Compound & Space group & Method & max. phonon frequency [1/cm] & Average phonon frequency [1/cm] & ΘD from the first moment of the phonon DOS [K] & Largest gap in the phonon spectrum [1/cm] & Zero-point vibrational energy [meV per atom] & cV(298 K) [kJ/(kg K)] \\
\hline
CuCoPtS₄ & No. 74 & r2SCAN & 410 & 257 & 493 & 0 & 47.8 & 0.340 \\